NdCuGe₂ [Cmcm, no. 63] by r²SCAN -> PDOS(E_F) of neodymium 5d orbitals per eV per atom of Nd 0.33, PDOS(E_F) of copper 3d orbitals per eV per atom of Cu 0.057, PDOS(E_F) of germanium 4s orbitals per eV per atom of Ge 0.044, PDOS(E_F) of germanium 4p orbitals per eV per atom of Ge 0.15
eta-Mo₆Fe₆C by r²SCAN -> PDOS(E_F) of molybdenum 4d orbitals per eV per atom of Mo 0.87, PDOS(E_F) of iron 3d orbitals per eV per atom of Fe 0.55, PDOS(E_F) of carbon 2p orbitals per eV per atom of C 0.055
Zr5NbFe4 [P4/mmm] by r²SCAN -> PDOS(E_F) of zirconium 4d orbitals per eV per atom of Zr 0.46, PDOS(E_F) of niobium 4d orbitals per eV per atom of Nb 0.99, PDOS(E_F) of iron 3d orbitals per eV per atom of Fe 0.53
Ti₅Co₄Au [P4/mmm, no. 123] by r²SCAN -> PDOS(E_F) of titanium 3d orbitals per eV per atom of Ti 0.89, PDOS(E_F) of cobalt 3d orbitals per eV per atom of Co 0.22, PDOS(E_F) of gold 5d orbitals per eV per atom of Au 0.12
Ba₃Au₄Sb₄ [C2/m, no. 12] by r2SCAN+rVV10 -> PDOS(E_F) of barium 5d orbitals per eV per atom of Ba 0.30, PDOS(E_F) of gold 5d orbitals per eV per atom of Au 0.035, PDOS(E_F) of antimony 5s orbitals per eV per atom of Sb 0.020, PDOS(E_F) of antimony 5p orbitals per eV per atom of Sb 0.11
Ag₂In₈Sn₃ [C2/m, no. 12] by r²SCAN -> PDOS(E_F) of silver 4d orbitals per eV per atom of Ag 0.039, PDOS(E_F) of indium 5s orbitals per eV per atom of In 0.10, PDOS(E_F) of indium 5p orbitals per eV per atom of In 0.30, PDOS(E_F) of tin 5s orbitals per eV per atom of Sn 0.065, PDOS(E_F) of tin 5p orbitals per eV per atom of Sn 0.35
Ba₃Mg₇In₄ [C2/m, no. 12] by r²SCAN -> PDOS(E_F) of barium 5d orbitals per eV per atom of Ba 0.79, PDOS(E_F) of indium 5s orbitals per eV per atom of In 0.035, PDOS(E_F) of indium 5p orbitals per eV per atom of In 0.85
V₃As₂ [C2/m, no. 12] by r²SCAN -> PDOS(E_F) of vanadium 3d orbitals per eV per atom of V 0.67, PDOS(E_F) of arsenic 4s orbitals per eV per atom of As 0.006, PDOS(E_F) of arsenic 4p orbitals per eV per atom of As 0.095
CoNi [P6̄m2, no. 187] by r²SCAN -> PDOS(E_F) of cobalt 3d orbitals per eV per atom of Co 0.82, PDOS(E_F) of nickel 3d orbitals per eV per atom of Ni 0.85
Sc3Mn2Ga6 [Pnma] by r²SCAN -> PDOS(E_F) of scandium 3d orbitals per eV per atom of Sc 0.65, PDOS(E_F) of manganese 3d orbitals per eV per atom of Mn 0.65, PDOS(E_F) of gallium 4s orbitals per eV per atom of Ga 0.026, PDOS(E_F) of gallium 4p orbitals per eV per atom of Ga 0.20
Ta₂PdS₆ [C2/m, no. 12] by r2SCAN+rVV10 -> PDOS(E_F) of palladium 4d orbitals per eV per atom of Pd 0.025, PDOS(E_F) of tantalum 5d orbitals per eV per atom of Ta 0.20, PDOS(E_F) of sulfur 3p orbitals per eV per atom of S 0.027
Zr₂Cr₃Mn [C2/m, no. 12] by r²SCAN -> PDOS(E_F) of zirconium 4d orbitals per eV per atom of Zr 0.70, PDOS(E_F) of chromium 3d orbitals per eV per atom of Cr 0.50, PDOS(E_F) of manganese 3d orbitals per eV per atom of Mn 0.53
SrCaMg₂Sn₂ [P3m1, no. 156] by r²SCAN -> PDOS(E_F) of strontium 4d orbitals per eV per atom of Sr 0.12, PDOS(E_F) of calcium 3d orbitals per eV per atom of Ca 0.091, PDOS(E_F) of tin 5s orbitals per eV per atom of Sn 0.003, PDOS(E_F) of tin 5p orbitals per eV per atom of Sn 0.073
Ta₂Nb₂Tc [I4/mmm, no. 139] by r²SCAN -> PDOS(E_F) of tantalum 5d orbitals per eV per atom of Ta 0.49, PDOS(E_F) of niobium 4d orbitals per eV per atom of Nb 0.82, PDOS(E_F) of technetium 4d orbitals per eV per atom of Tc 0.34
SrAu₂In [P6₃/mmc, no. 194] by r²SCAN -> PDOS(E_F) of strontium 4d orbitals per eV per atom of Sr 0.35, PDOS(E_F) of gold 5d orbitals per eV per atom of Au 0.066, PDOS(E_F) of indium 5s orbitals per eV per atom of In 0.062, PDOS(E_F) of indium 5p orbitals per eV per atom of In 0.75
Pd2NiGa [Fm-3m] by r²SCAN -> PDOS(E_F) of palladium 4d orbitals per eV per atom of Pd 0.34, PDOS(E_F) of nickel 3d orbitals per eV per atom of Ni 1.12, PDOS(E_F) of gallium 4s orbitals per eV per atom of Ga 0.034, PDOS(E_F) of gallium 4p orbitals per eV per atom of Ga 0.39